Calculations on the etch step *Ga + *AsH2 + HF(g) → *Ga-F + AsH3(g) (HF turning AsH2 into AsH3; once the site has reacted with 1 HF) on GaAs(110), with one OH on each top Ga and one H on each top As (lateral cell area of 1.35 nm²) with r2SCAN+rVV10 (remark: the saddle covers only a later part of the step; the surface is metastable, as it has a lower form) yield a Bader charge of the reacting As atom at the transition state of 0.41 e, a Bader charge of the reacting F atom at the transition state of -0.74 e and a Bader charge of the reacting H atom at the transition state of 0.39 e.
Calculations on the reaction H* + H* → H2(g) (recombinative desorption) at two bonded surface atoms (Ga-H and As-H) on otherwise unpassivated Al0.5Ga0.5As(110) surface (1.36 nm² slab cell) with r2SCAN+rVV10 (remark: one random arrangement of the alloy) yield a Bader charge of the reacting As atom at the transition state of -0.55 e and a Bader charge of the reacting Ga atom at the transition state of 0.80 e.